When zeta′-Au5Sn is calculated with DFT (r2SCAN), the density of states within about 0.4 eV of the Fermi energy is 0.270 states/eV per atom.